DFT results

## As_Si defect coordinated to 1 Co and 3 Si at site 1 in plane 1 of Si/a-Co0.50Si0.50 junction sample 2
r2SCAN (VASP, relaxed, k points: 4) results
segregation energy from the bulk: -0.82 eV
shift of the electron barrier: -0.200 eV
volume added by the dopant: 3.72 Å³

## B substituting for Si in plane 3 (site 1, 4 Si neighbors) at the a-Ti0.50Si0.50/Si interface, sample 26
r2SCAN (VASP, relaxed, k points: 4) results
segregation energy from the bulk: -0.89 eV
shift of the electron barrier: 0.341 eV
volume added by the dopant: -12.4 Å³

## P in a void on the film side of the a-Ti0.62(Si,Ge)0.38/Si0.5Ge0.5 interface (sample 4, site 1, coordinated by 4 Ti, 2 Ge and 1 Si)
HSE06 + SOC results
segregation energy from the bulk: -1.37 eV
shift of the electron barrier: 0.041 eV

## As_Si defect coordinated to 1 Ti and 4 Si at site 2 in plane 2 of Si/a-Ti0.50Si0.50 junction sample 26
HSE06 + SOC results
segregation energy from the bulk: -0.55 eV
shift of the electron barrier: -0.110 eV

## Ga_Si defect coordinated to 2 Ti and 4 Si at site 3 in plane 2 of Si/a-Ti0.50Si0.50 junction sample 14
HSE06 + SOC results
segregation energy from the bulk: -1.57 eV
shift of the electron barrier: 0.140 eV

## carbon incorporated in the film on the silicon site surrounded by 4 titanium and 1 silicon atoms (site 1) in sample 1 of silicon contacted with amorphous Ti0.50Si0.50
HSE06 + SOC results
segregation energy from the bulk: -0.66 eV
shift of the electron barrier: -0.073 eV

## gallium replacing silicon at site 1 (surrounded by 1 Ge and 3 Si) in atomic layer 2 of sample 4 of an amorphous Ti0.33(Si,Ge)0.67 contact on Si0.5Ge0.5
HSE06 + SOC results
segregation energy from the bulk: -0.97 eV
shift of the electron barrier: 0.254 eV

## B_Si defect coordinated to 3 Hf and 3 Si at site 2 in plane 1 of Si/a-Hf0.50Si0.50 junction sample 3
HSE06 + SOC results
segregation energy from the bulk: -1.35 eV
shift of the electron barrier: -0.004 eV

## In-for-Ge substitution in the amorphous layer of the Ti0.50(Si,Ge)0.50/Si0.5Ge0.5 junction (wide sample 4, site 15, local environment: 5 Ti, 2 Ge, 2 Si)
r2SCAN (our DFT code, on VASP's structure) results
segregation energy from the bulk: -0.41 eV
shift of the electron barrier: 0.019 eV

## Sb_Si defect coordinated to 3 Ti and 2 Si at site 4 in plane 2 of Si/a-Ti0.50Si0.50 junction sample 11
HSE06 + SOC results
segregation energy from the bulk: -1.56 eV
shift of the electron barrier: -0.163 eV

## Al_i in the a-Ti0.50Si0.50 layer of a contact to Si (site 1, coordination 2 Ti + 6 Si, wide sample #3)
HSE06 (VASP, unrelaxed) results
segregation energy from the bulk: 0.39 eV
shift of the electron barrier: 0.029 eV

## In substituting for Si in plane 3 (site 1, 4 Si neighbors) at the a-Ti0.50Si0.50/Si interface, sample 11
r2SCAN (VASP, unrelaxed, k points: 4, spin orbit: False) results
segregation energy from the bulk: -0.58 eV
shift of the electron barrier: 0.219 eV

## Sb for Si in plane 1 (site 3, with 4 Co and 2 Si as neighbours) at a contact of amorphous Co0.50Si0.50 on Si, sample 2
HSE06 (our DFT code, unrelaxed, k points: 2, spin: True, spin orbit: False) results
segregation energy from the bulk: -0.99 eV
shift of the electron barrier: -0.160 eV

## Si0.5Ge0.5 contacted by amorphous Ti0.50(Si,Ge)0.50 (wide sample 7) with the Si atom at site 1 of plane 3 (first neighbours: 3 Ge, 1 Si) replaced by Al
HSE06 + SOC results
segregation energy from the bulk: -0.35 eV
shift of the electron barrier: 0.255 eV

## Al substituting for Si in plane 2 (site 3, 4 Si neighbors) at the a-Ni0.50Si0.50/Si interface, sample 4
r2SCAN (our DFT code, on VASP's structure, k points: 4) results
segregation energy from the bulk: -0.21 eV
shift of the electron barrier: 0.166 eV

## Sn-on-Ge defect in atomic layer 2 (site 4, next to 2 Ge and 2 Si atoms) of the Si0.5Ge0.5/amorphous Ni0.50(Si,Ge)0.50 junction, sample 2
r2SCAN (VASP, unrelaxed, k points: 4, spin orbit: False) results
segregation energy from the bulk: -0.14 eV
shift of the electron barrier: -0.004 eV